DFT-HSE06 gives a Mo substitutional on Ga in GaN (charge +1, spin 1, about C3v symmetry, nucleus: Ga with 4 N at 1.93 to 1.99 Å, 3.17 Å from the atom with the most spin, mean of 3 alike) (remark: the isotropic part lacks core polarization) a ⁶⁹Ga A-tensor eigenvalue of least magnitude of 46.3 MHz, a gallium-69 hyperfine parameter along the principal axis of second-strongest coupling of 46.8 MHz and a gallium-69 hyperfine parameter along the principal axis of strongest coupling of 54.4 MHz. r²SCAN+rVV10 predicts that the reaction H2O(g) + H* → OH* + H2(g) (exchange with a surface group; the molecule's H atom bonds to the surface group's H atom, and the rest of the molecule stays on the surface) at a surface Al atom on otherwise clean AlN(11-20) (1.07 nm² cell) (remark: the saddle may be that of another motion) has a μ$_{z}$(TS) − μ$_{z}$(initial surface) per cell with z pointing out of the surface of -0.08 e Å. r²SCAN+rVV10 gives an isolated slab with 6 metal-atom layers built from bulk P42/nmc HfO$_{2}$ in the (101) orientation (indexed on a 3.6 × 3.6 × 5.2 Å cell, with 2 H2O taken up on each face, doped with 1 Al for Hf and 1 interstitial H per 45 Å² cell, dopants in the outermost cation layer at the face with the lower vacuum level before doping) (remark: this method missed its lab check; the doped film is only metastable; the doped film is only metastable with the dopants in the middle) a segregation energy relative to the film center (negative = favorable) of -1.406 eV per Al. r²SCAN+rVV10 predicts that the band of the rock of CH3 bonded to Si (mixed with the symmetric Si-C stretch of CH3 bonded to Si; Si-O stretch of O bonded to C and Si; the 2nd highest in wavenumber of 3 such; 2 modes per cell) at the reacting site after the step O-H* + SiMe3(OMe) → O-SiMe2(OMe)* + CH4 on α-cristobalite SiO$_{2}$(101) surface with 4.9 single silanol groups per nm² (cell covering 1.6 square nanometres) (remark: such values missed their lab check in r2SCAN+rVV10; the product may have lower forms) has an intensity-weighted harmonic frequency ΣI_iω_i/ΣI_i of 731 cm⁻¹ and a ν̃_harm with H replaced by ²H of 596 cm⁻¹. LAK on r²SCAN geometries gives an O atom (bonded to 2 In, 1 Ga and 1 Zn at 1.87 to 2.30 Å) in amorphous oxide with a metal composition of In:Ga:Zn = 2:3:1 (quenched structure 5, no defects) (remark: such values missed their lab check; a learned potential made the glass) a nuclear quadrupole coupling constant C_Q of ¹⁷O of -2.04 MHz. DFT-PBEsol predicts that zincblende Al$_{0.75}$Sc$_{0.25}$N with 2.08% of the cations replaced by Be and 2.08% of the anions by O (zero external stress, random alloy modelled by one Al$_{35}$Sc$_{12}$BeN$_{47}$O SQS) (remark: not checked against measurements) has an a lattice parameter of 4.487 Å. LAK on r²SCAN+rVV10 geometries gives HfS$_{2}$ in space group P-3m1 doped to 3.1×10²⁰ cm⁻³ with Re on the Hf sublattice (2.08% of sites) (bulk layered compound, periodic impurities in the neutral charge state, lattice vectors from r2SCAN+rVV10 before doping, SOC off) (remark: not checked against measurements) a mean energy of the minority-spin Re d level in the conduction band above the valence band edge of 1.76 eV, a lowest energy of the minority-spin Re d-like level lying in the conduction band, measured from the valence-band maximum of 1.59 eV, an upper band edge of the Re d level (minority spin) in the CB above the VB edge of 1.83 eV, a degree of filling of the minority-spin rhenium d impurity level lying in the conduction band of 0.0 % and a Re character of the minority-spin Re d resonance in the conduction band of 34 %. DFT-r2SCAN predicts that C on O's site next to Y on Hf's site in monoclinic HfO2 (space group P21/c) (charge +3, on the O site with 3 Hf at 2.04 to 2.14 Å) has an atoms-in-molecules (AIM) charge of one oxygen atom 3.0 Å from the defect's center of -1.36 e, an atoms-in-molecules (AIM) charge of one oxygen atom 3.1 Å from the defect's center of -1.35 e, a net Bader charge of one oxygen atom located 3.2 Å from the center of the defect, for the lower-valued of 2 kinds of site there of -1.37 e, a mean Bader charge on the 2 O atoms in the higher-valued of 2 groups at 3.2 Å from the defect centre of -1.31 e, an atoms-in-molecules (AIM) charge of one oxygen atom 3.3 Å from the defect's center of -1.35 e and an atoms-in-molecules (AIM) charge of one hafnium atom 3.5 Å from the defect's center of 2.64 e. DFT-r2SCAN predicts that an In atom (bonded to 5 O; to 6 O without the defect; 2.39 Å from the defect) at an O vacancy (charge 0; the missing O was bonded to 2 In and 1 Ga; nearest metals Ga at 1.5 Å, In at 1.9 Å, In at 2.4 Å, In at 3.2 Å and Ga at 3.3 Å) in In-Ga-O in the amorphous phase (In:Ga at. ratio 2:1) (remark: not checked against measurements; a learned potential made the glass; with the core hole its sign may differ) has an initial-state contribution to the In 1s binding energy shift from the average over In atoms in the defect-free film of -0.21 eV and an In 1s BE shift (initial state only, same atom, defective minus pristine) of 0.36 eV. harmonic transition-state theory on optB88-vdW//rev-vdW-DF2 predicts that the reaction H2O* → OH* + H* on Rh(111) precovered with 3.0 PF3 per nm² (1.01 nm² cell) (remark: the same calculation in rev-vdW-DF2 missed its lab check on clean surfaces' barriers) has a log10(k$_{1}$/s⁻¹), forward step, T = 200 °C of 3.2, a log10(k$_{1}$/s⁻¹), forward step, T = 300 °C of 4.8, a log10(k$_{1}$/s⁻¹), forward step, T = 400 °C of 5.9, a 300 °C reverse rate constant per site at unit coverages, log10(k/s⁻¹) of 5.4 and a log10(s$_{r}$) at 300 °C, with s$_{r}$ the reactive sticking coefficient without blocking by the layer of -5.6. DFT-r2SCAN gives La at the Σ3 (112)[1$\bar{1}$0] symmetric tilt grain boundary of bcc Mo (0.73 nm² per solute atom) (remark: not checked against measurements) a surface binding energy of the solute relative to a substitutional site in bulk Mo, negative for binding, for the site inherited from the cleaved boundary of -4.86 eV. HSE06 on r²SCAN geometries gives a Ga atom (neighbours O at 1.85, 1.85 and 1.91 Å; nearest metal In at 3.16 Å; 1.86 Å from the defect) with the most spin in its sphere at an O vacancy with one H 2.6 Å away (charge 0; as H on metal; the missing O was bonded to 2 In and 1 Ga; the metals nearest to the vacant site are Ga at 1.9 Å, In at 2.3 Å, In at 2.3 Å, Ga at 3.0 Å and In at 3.4 Å) in amorphous In-Ga oxide (In:Ga = 3:1) (remark: a learned potential made the glass; this form is never the stable one in HSE06) an integrated s spin density within the atom's PAW sphere of 0.115 electrons, an on-site p spin magnetisation within the PAW radius of 0.113 electrons and a d component of the site-projected spin magnetisation (PAW sphere) of 0.004 electrons. rev-vdW-DF2 gives the reaction Ir(acac)3(g) + 9/2 O2(g) → Ir(s) + 15 CO(g) + 21/2 H2(g) (acac: acetylacetonate) (remark: this method missed its lab check, putting depositions too far uphill) a reaction energy without zero-point or thermal corrections of 2.17 eV, a thermodynamic driving force as ΔG of reaction at 200 °C, each gas at 1 bar of -14.59 eV, a thermodynamic driving force as ΔG of reaction at 300 °C, each gas at 1 bar of -17.48 eV and a thermodynamic driving force as ΔG of reaction at 400 °C, each gas at 1 bar of -20.37 eV. rev-vdW-DF2 on r²SCAN+rVV10 geometries gives the reaction W-O + H2S → W-SH + H-O of one molecule with one W-O bond in amorphous-phase WO$_{3}$ (attack on W bonded to 4 O, cleaving one typical 1.81 Å bond to O that bridges 2 W at 124°) (remark: barely checked against measurements; a learned potential made the glass; its cells are open ones, with large voids; probably about 0.2 eV too low, to judge by coupled cluster on molecules; the search is unsure in glasses with a metal; the attacked bond doesn't fully break) a saddle-point energy (isolated molecule + pristine glass taken as zero) of 0.74 eV and an E$_{act}$ with respect to the molecule's most favorable state next to the bond of 1.16 eV. r²SCAN+rVV10 predicts that hydroxylated monoclinic ZrO2(001), with 7.5 bridging OH per nm², after replacing 1.9 OH per nm² by Br (1.07 nm² cell) (remark: from a provisional projection) has an average Br–Zr ICOHP of added Br bonded to 2 Zr of -2.30 eV and an avg. Br-Zr bond order from ICOBI, added Br on 2 Zr of 0.43. LAK on r²SCAN geometries predicts that a Zn atom (bonded to 4 O; to 5 O without the defect; 3.28 Å from the defect) at interstitial H (charge -1; as a hydroxyl; nearest metals Zn at 2.4 Å, Zn at 2.7 Å, Zn at 2.7 Å, In at 2.8 Å and In at 2.9 Å) in In-Zn-O in the amorphous phase (In:Zn at. ratio 1:3) (remark: such values missed their lab check; a learned potential made the glass; it may ionize in a larger cell; metals trap two of the electrons, and in HSE06 such forms are almost never as stable as charge +1; includes a lasting rearrangement of the glass) has a ⁶⁷Zn quadrupole coupling C_Q (eQV_zz/h) of -21.5 MHz. harmonic transition-state theory on optB88-vdW//rev-vdW-DF2 predicts that CH$_{3}$CH(CH$_{3}$)OH(ads) → CH$_{3}$C(CH$_{3}$)OH(ads) + H(ads) on the Pt(111) surface (remark: the same calculation in rev-vdW-DF2 missed its lab check on barriers; further bonds break past the saddle) has a log10(k$_{1}$/s⁻¹), forward step, T = 200 °C of 9.2, a log10(k$_{1}$/s⁻¹), forward step, T = 300 °C of 9.9, a log10(k$_{1}$/s⁻¹), forward step, T = 400 °C of 10.4, a 300 °C reverse rate constant per site at unit coverages, log10(k/s⁻¹) of 7.7 and a log10 of the reaction probability per gas-surface collision at 300 °C of -0.2. rev-vdW-DF2//r²SCAN+rVV10 predicts that the reaction BH2* → BH* + H* (decomposition of an adsorbed fragment; the group's H moves to a surface Si atom that is bonded to its site) at the two atoms of one dimer (Si-BH2 and bare Si) on otherwise H-passivated 3C-SiC(001)-2×1 (cell cross-section 1.52 nm² parallel to the surface) (remark: not checked against measurements; other bonds change too; the surface rearranged as it relaxed) has a reaction energy ΔE of -0.17 eV. HSE06 on r²SCAN geometries predicts that an O atom (bonded to 2 In and 2 Zn; 3.80 Å from the defect) at an O vacancy (charge +2; the missing O was bonded to 3 In and 1 Zn; nearest metals In at 2.3 Å, Zn at 2.4 Å, In at 2.7 Å, In at 2.8 Å and In at 3.0 Å) in In-Zn-O in the amorphous phase (In:Zn at. ratio 2:1) (remark: such values missed their lab check; a learned potential made the glass; includes a lasting rearrangement of the glass) has a nuclear quadrupole coupling constant C_Q of ¹⁷O of 2.92 MHz. rev-vdW-DF2//r²SCAN+rVV10 predicts that the etch step (*Si)(*SiH)Si(OH)2 + HF(g) → (*SiH)SiF(OH)2 + *SiH (HF breaking the Si-Si back bond; once the site has reacted with 1 H2O) on hydrogen-terminated silicon (110) with one Si-H bond per top-layer atom (computational cell spanning 1.25 nm² in the surface plane) (remark: not checked against measurements) has an E$_{ads}$ of the reactant (negative if bound) of -0.54 eV and a reaction energy from separated reactants to product of -1.89 eV. ωB97X-D3(BJ) gives the transition state of the gas-phase reaction MoH2Cp2 + cyclo[NHSiH2NHSiH2] → MoH(cyclo[NSiH2NHSiH2])Cp2 + H2 (singlet path; second reactant: a molecular model of a silazane ring of two Si; surface modeled: silicon nitride) an interatomic distance R(Mo-H) of the cleaving bond of 1.84 Å, a Mo–H Mayer BO (bond being broken) of 0.54, an interatomic distance R(H-N) of the cleaving bond of 1.35 Å, a H–N Mayer BO (bond being broken) of 0.28, an interatomic distance R(Mo-N) of the incipient bond of 2.18 Å and a MBO(Mo···N) for the bond being formed of 0.48. r²SCAN ΔSCF on r²SCAN+rVV10 geometries gives an S atom (bonded to Ti of the surface) of adsorbed atomic S on bare TiN(100) (coverage 0.86 per nm²) (remark: its lab check passed, but had no case like this; a bond of the surface opens) an E$_{B}$(S 2p3/2) (E$_{F}$ = 0, calibrated to one experimental line) of 159.91 eV. PBEsol ΔSCF on r²SCAN+rVV10 geometries gives a Si atom (bonded to 2 C and 2 N, and to N of the surface) of intact adsorbed SiMe2(NMe2)2 on bare (0001) β-Si$_{3}$N$_{4}$ (surface concentration Γ = 0.67 nm⁻²) (remark: not checked against measurements; the surface is metastable, as it has a lower form; at best metastable, as a reacted form is lower) a XPS chemical shift of Si 2p3/2 relative to silicon bonded to 2 N and 2 C in gaseous BDMADMS of 1.78 eV. DFT-r2SCAN predicts that a B substitutional on O in ordered inverse spinel Zn$_{2}$SnO$_{4}$ (space group P4$_{1}$22, no. 91) (Wyckoff site 8d, coordinated by 2 Zn and 2 Sn at an average distance of 2.11 Å) (remark: this charge state isn't settled) has a minimum B–O interatomic distance in charge state +1 of 1.38 Å and a displacement of B from the lattice site in charge state +1 of 2.22 Å. DFT-r2SCAN gives monoclinic β-Ga$_{2}$O$_{3}$ (C2/m) with 1.67% of the Ga atoms replaced by As (6.3×10²⁰ cm⁻³) (neutral dopants periodically arranged on C$_{s}$ sites with 6-fold oxygen coordination, undoped lattice constants from r2SCAN, SOC omitted) (remark: not checked against measurements; another form is close in energy, and other methods may prefer it; other states lie between the host-like edges) a computed E$_{g}$(doped) − E$_{g}$(undoped), taken between host-like band edges of 0.189 eV. r²SCAN+rVV10 predicts that the reaction Zr-O + NH3 → Zr-NH2 + H-O of one molecule with one Zr-O bond in amorphous-phase Zr$_{2}$Al$_{2}$O$_{7}$ (lowest located in a site search for this bond type) (remark: this method missed its lab check on reaction energies; a learned potential made the glass; the search is unsure in glasses with a metal; the attacked bond doesn't fully break) has an energy change on reaction, starting from the free gas and the gas-free glass (negative when favoured) of 0.57 eV. ωB97X-D3(BJ) predicts that the gas-phase protolysis MoI4 + N2H4 → Mo(NH2NH)I3 + HI has a Mo–I bond distance (reacting bond, first reactant) of 2.53 Å, a Mayer bond order in reactant 1 of the Mo–I bond involved in the reaction of 1.28, a Hirshfeld charge q_Mo in reactant 1 of 0.34 e, an internuclear distance of the reacting H–N bond in the second reactant of 1.02 Å and a Mayer bond order of the reacting H-N bond in the second reactant of 0.99. optB88-vdW//rev-vdW-DF2 predicts that the reaction HfCpCl3* + H* → HfCpCl2* + HCl* on Si-terminated HfSi(210) (axes b < c < a) (remark: the same calculation in rev-vdW-DF2 missed its lab check; a reactant or product has no intact minimum) has a transition-state energy relative to the separately adsorbed reactants of 1.99 eV. B3LYP-D4/C-PCM predicts that the wet-etch step in which water, helped by H$_{3}$PO$_{4}$, breaks the Si-Si bond of SiH(OH)-Si on an edge of a ten-atom silicon cluster terminated by H (cluster model of the (100) Si face) (3 additional explicit H₂O, etchant at 1 mol L⁻¹, associative reaction path) (remark: this method missed its lab check) has a Gibbs energy change at 25 °C on going from the structure at the foot of the ωB97M-V barrier to the one at its top of 109.9 kJ mol⁻¹. ωB97M-V/SMD//B3LYP-D4 with no outer waters predicts that aqueous [CeF2(H2O)7]²⁺ (tricapped trigonal prismatic, singlet) has an intrinsic atomic orbital (IAO) charge of the Ce atom of 1.45 e, an average IAO charge per F ligand of -0.40 e, an average H2O ligand charge (IAO) of 0.19 e and an IAO charge on the most positive H of 0.433 e. r²SCAN+rVV10 gives a neutral Bi atom on Ge's site in Ge(001)-(2×1):Cl (cell cross-section 1.28 nm² parallel to the surface) a mean bismuth–host bond length in the ninth atomic layer of 2.69 Å and an average length of the Bi–host bonds at a top-layer site lacking its Cl of 2.77 Å. r²SCAN-D4//ωB97X-D3(BJ) predicts that gaseous BMe2(SiMe3) (name: dimethyl(trimethylsilyl)borane) (remark: not checked against measurements; more diffuse functions might bind the anion more; the ion is at best metastable) has an adiabatic EA of 0.10 eV and a vertical detachment energy (VDE) of the anion of 0.41 eV.